{"formula": "cubic Sm3InN", "sg": "Pm-3m", "case": "uniaxial strain ∥ [001]: +0.75%", "xc": "PBE", "magnetic moment [Bohr magnetons per atom]": 3.44}
{"formula": "hexagonal barium manganese trioxide", "sg": "P63mc", "xc": "PBE", "magnetic moment [Bohr magnetons per atom]": 0.60}
{"formula": "orthorhombic Rb2CoSi2O6", "sg": "C2221", "xc": "PBE+U", "magnetic moment [Bohr magnetons per atom]": 0.27}
{"formula": "trigonal VSn3S7Se", "sg": "P3m1", "case": "(0001) biaxial strain, ε = -2%", "xc": "LDA", "magnetic moment [Bohr magnetons per atom]": 0.09}
{"formula": "monoclinic NaFeSn2O6", "sg": "C2/c", "case": "AFM stacking of FM (001) layers", "xc": "PBE", "magnetic moment [Bohr magnetons per atom]": 0.00}
{"formula": "triclinic FeC2N2S2", "sg": "P-1", "xc": "HSE06", "magnetic moment [Bohr magnetons per atom]": 0.00}
{"formula": "tetragonal KEuHfNbO6", "sg": "P42/mmc", "xc": "PBEsol", "magnetic moment [Bohr magnetons per atom]": 0.69}
{"formula": "tetragonal La2Fe3AuSi4", "sg": "P-4m2", "xc": "PBE", "remark": "not the ground state", "magnetic moment [Bohr magnetons per atom]": 0.12}
{"formula": "CoNiCuAl", "sg": "F-43m", "xc": "PBE", "remark": "not the ground state", "magnetic moment [Bohr magnetons per atom]": 0.23}
{"formula": "tetragonal Cu2CoSiTe4", "sg": "I-42m", "xc": "PBEsol", "remark": "not the ground state", "magnetic moment [Bohr magnetons per atom]": 0.31}
{"formula": "rhombohedral MnB2VO6", "sg": "R-3", "case": "shear strain of +1.12% between the [11-20] and [1-100] directions", "xc": "PBEsol", "magnetic moment [Bohr magnetons per atom]": 0.60}
{"formula": "cubic perovskite monostrontium ruthenate", "lab value": "SrRuO3 (orthorhombic perovskite, Pnma): saturation moment per atom 0.28 μB", "xc": "PBE", "remark": "doubtful", "magnetic moment [Bohr magnetons per atom]": 0.34}
{"formula": "rhombohedral Ni4SnAs10", "sg": "R3m", "xc": "PBE", "magnetic moment [Bohr magnetons per atom]": 0.00}
{"formula": "cubic Sr2MgOsO6", "sg": "Fm-3m", "xc": "PBEsol", "magnetic moment [Bohr magnetons per atom]": 0.17}
{"formula": "BaSrNiWO6", "sg": "F-43m", "case": "-0.8% uniaxial strain along [001]", "xc": "r2SCAN", "magnetic moment [Bohr magnetons per atom]": 0.20}
{"formula": "L12-ordered PtFe3", "lab value": "saturation moment per atom 2.24 μB (Cu3Au type, 0 K, ordered state)", "xc": "PW91", "magnetic moment [Bohr magnetons per atom]": 1.99}
{"formula": "orthorhombic vanadium(II) selenide", "sg": "Cmcm", "xc": "PBE", "magnetic moment [Bohr magnetons per atom]": 0.00}
{"formula": "tetragonal Cs2CuF4", "sg": "I4/mmm", "xc": "optB88-vdW", "magnetic moment [Bohr magnetons per atom]": 0.00}
{"formula": "Cu2PtNi", "sg": "P3m1", "xc": "SCAN", "magnetic moment [Bohr magnetons per atom]": 0.29}
{"formula": "Co6PdGaN2", "sg": "P4/mmm", "xc": "PBEsol", "magnetic moment [Bohr magnetons per atom]": 0.67}
{"formula": "tetragonal EuPd2Ge2", "sg": "P4/nmm", "case": "(110) biaxial strain, ε = -1.5%", "xc": "PBE", "magnetic moment [Bohr magnetons per atom]": 1.38}
{"formula": "δ-vanadium(III) nitride", "case": "using the TiN cell parameters", "xc": "LDA", "magnetic moment [Bohr magnetons per atom]": 0.00}
{"formula": "monoclinic CsKCr4O9", "sg": "C2/m", "xc": "PBE+U", "magnetic moment [Bohr magnetons per atom]": 0.53}
{"formula": "orthorhombic PtCo3Si4", "sg": "Amm2", "case": "(010) biaxial strain, ε = +1.5%", "xc": "r2SCAN", "magnetic moment [Bohr magnetons per atom]": 0.24}